1. WFe₄Al₃ (space group Im3̄m), compare: mixture: PBE against the same mixture ΔE_PBE vs. competing-phase mixture -77 meV/atom
2. YAcPdSe₂S (space group Cmcm), compare: mixture: PBE against the same mixture ΔE_PBE vs. competing-phase mixture -10 meV/atom
3. KOH·2H2O (space group P4mm), compare: mixture: PBE against the same mixture ΔE_PBE vs. competing-phase mixture 5 meV/atom
4. CaSi(OH)₆ (space group R3), compare: mixture: PBE against the same mixture ΔE_PBE vs. competing-phase mixture 80 meV/atom
5. Ir2Si (space group Pnma), compare: mixture: PBE against the same mixture ΔE_PBE vs. competing-phase mixture 50 meV/atom
6. Ba2InO2N (space group Cmc21), compare: mixture: PBE against the same mixture ΔE_PBE vs. competing-phase mixture 97 meV/atom
7. BiZnO₂Cl (space group P4mm), compare: mixture: PBE against the same mixture ΔE_PBE vs. competing-phase mixture 18 meV/atom
8. CoSnO₃ (space group R3̄), compare: mixture: PBE against the same mixture ΔE_PBE vs. competing-phase mixture 173 meV/atom
9. ThOs3B2 (space group P6/mmm), compare: mixture: PBE against the same mixture ΔE_PBE vs. competing-phase mixture 62 meV/atom
10. LuCo₂B₆ (space group Immm), compare: mixture: PBE against the same mixture ΔE_PBE vs. competing-phase mixture 48 meV/atom
11. Y₂Rh₃PtSi₄ (space group Ibam), compare: mixture: PBE against the same mixture ΔE_PBE vs. competing-phase mixture 20 meV/atom
12. TaReGe (space group Ima2), compare: mixture: PBE against the same mixture ΔE_PBE vs. competing-phase mixture 106 meV/atom
13. Ta₄MnB₅ (space group Cmcm), compare: mixture: PBE against the same mixture ΔE_PBE vs. competing-phase mixture 33 meV/atom
14. Y₂Th₅O₁₃ (space group P1), compare: mixture: PBE against the same mixture ΔE_PBE vs. competing-phase mixture 54 meV/atom
15. CeNiAl (space group P6̄2m), compare: mixture: PBE against the same mixture ΔE_PBE vs. competing-phase mixture -79 meV/atom
16. KCaO₆(O₂) (space group I4̄c2), compare: mixture: PBE against the same mixture ΔE_PBE vs. competing-phase mixture 74 meV/atom
17. La2H3Se (space group P-3m1), compare: mixture: PBE against the same mixture ΔE_PBE vs. competing-phase mixture 53 meV/atom
18. Nb₃CN₂ (space group P6₃/mcm), compare: mixture: PBE against the same mixture ΔE_PBE vs. competing-phase mixture 36 meV/atom
19. Tl2PbCdSe4 (space group C2), compare: mixture: PBE against the same mixture ΔE_PBE vs. competing-phase mixture 71 meV/atom
20. tetragonal MnCuAs, compare: mixture: PBE against the same mixture ΔE_PBE vs. competing-phase mixture 90 meV/atom